| compound | space group | theory | remark | formation energy per atom [eV per atom] | observed |
|---|---|---|---|---|---|
| tetragonal MgBePb2As4 | I-4, no. 82 | DFT (PBEsol) | - | -0.03 | - |
| cubic AgPdP | F-43m, no. 216 | SCAN | - | -0.04 | - |
| cubic K3TeH | Pm-3m, no. 221 | DFT-LDA | - | -0.87 | - |
| cubic HfMnAuRh | F-43m, no. 216 | SCAN | doubtful: it includes the strain energy of another functional's geometry | -0.64 | - |
| rhombohedral BeCd2ZnSe4 | R3m, no. 160 | DFT (PBEsol) | - | -0.57 | - |
| monoclinic Mg2PbHg3Se3Te3 | Cm, no. 8 | HSE06 hybrid DFT | - | -0.63 | - |
| Na2MgSiS4 | I-42m | DFT (PBEsol) | - | -1.12 | - |
| beta-MoB2 | R-3m | r2SCAN meta-GGA | - | -0.45 | MoB2 (phase not stated): formation enthalpy -23 kcal/mol (298 K) |
| cubic Ag6SbAsO8 | P23, no. 195 | DFT-LDA | - | -0.75 | - |
| tetragonal Ag3In | I4/mmm, no. 139 | DFT-LDA | - | -0.08 | - |
| hexagonal Ta4GaGeC2 | P-6m2, no. 187 | SOGGA | - | -0.58 | - |
| tetragonal Ta5Rh | P4/mmm, no. 123 | r2SCAN meta-GGA | - | -0.20 | - |
| tetragonal Sr2CaAl | P4mm, no. 99 | HSE06 hybrid DFT | - | -0.05 | - |
| Ti2NbGa | Fm-3m | DFT (PBEsol) | - | -0.29 | - |
| tetragonal Hf3Mo2Pd | P4/mmm, no. 123 | r2SCAN meta-GGA | - | -0.29 | - |
| TaRh7 | Fm-3m | OFR2 | - | -0.27 | - |
| tetragonal BaRu2GeAs | I4mm, no. 107 | HSE06 hybrid DFT | - | -0.71 | - |
| Hf2NbAu | P4/mmm | TM | - | -0.26 | - |
| monoclinic Sn4Te3S2Se3 | Cm, no. 8 | rVV10 | - | -0.24 | - |
| monoclinic MgCdHg2Se4 | Cm, no. 8 | DFT-LDA | - | -0.52 | - |
| tetragonal LaScZn2 | P4/mmm, no. 123 | r2SCAN meta-GGA | - | -0.35 | - |
| trigonal In5AlP4As2 | P3m1, no. 156 | HSE06 hybrid DFT | doubtful: it includes the strain energy of another functional's geometry | -0.38 | - |
| trigonal BaInSb | P3m1, no. 156 | RPA@r²SCAN | - | -0.78 | - |
| Pd5InAs | P4/mmm | r2SCAN meta-GGA | - | -0.54 | - |